Computed values

According to HSE06, the complex formed by C on the O site and Al on the Si site in quartz (silica) (P3221) (most stable configuration of each charge state) (remark: depends on the cell's size; not checked against measurements) has a relaxation volume (charge +1, Fermi level at the valence band top) of -3.5 Å³, a relaxation volume (charge +1, Fermi level at the conduction band bottom) of 13.4 Å³, a slope of the formation energy with tensile biaxial strain in the (001) plane (charge +1, Fermi level at the valence band top) of -50 meV/%, a slope of the formation energy with tensile strain under uniaxial stress along [100] (charge +1, Fermi level at the valence band top, minimum over orientations) of -107 meV/% and a slope of the formation energy with tensile strain under uniaxial stress along [100] (charge +1, Fermi level at the valence band top, maximum over orientations) of 74 meV/%.
At the PBEsol level, the band of the Mo-Cl stretch of Cl bonded to Mo and W (mixed with the Mo-Cl stretch of Cl bonded to Mo and two W; one mode per cell) at the reacting site before the step MoCl3* → MoCl2* + Cl* (earlier: MoCl5 dissociates at its bond to Cl, then the fragment gives Cl to the face) on bare (110)-oriented W (1.1 nm² supercell) (remark: such values missed their lab check in r2SCAN+rVV10; one Cl had left the Mo atom beforehand, which the equation doesn't show) shows a harmonic wavenumber of 310 cm-1.
According to RPBE//r2SCAN+rVV10, the etch step (*N)2(*NH)SiF + HF(g) + H2O(g) → (*N)(*NH)SiF2 + *NH + H2O(g) (HF breaking the Si-N back bond (to *N), with H2O as the proton's relay) on β-Si3N4(0001) with a NH2 coverage of 6.0 nm⁻² and a NH coverage of 6.0 nm⁻² (surface unit cell of 1.50 nm²) (remark: r2SCAN+rVV10 missed its lab check on barriers; a barrierless path may exist; a higher saddle may lie on the way; the saddle covers only a later part of the step; the saddle covers only part of the step) has a reverse barrier (from the adsorbed products) of 0.09 eV.
At the rev-vdW-DF2 level, the reaction TiI4* + H* → TiI3* + HI* on Al-terminated γ-TiAl(110) precovered with 8.8 H per nm² (1.37 nm² surface supercell) (remark: this method missed its lab check on clean surfaces' barriers; the barrier may be too high, as the path starts above the reactants' lowest state; the layer rearranges into a higher form than its reference, and a lower one may exist; the path's real top is probably higher; only an estimate, as no saddle converged) shows an activation barrier from the separately adsorbed reactants of 2.61 eV.